[ωB97X-D3(BJ)] gaseous Co(CO)2(NO)(N2), name: dicarbonyl(dinitrogen)(nitrosyl)cobalt: angle subtended at Co by two N atoms = 115 °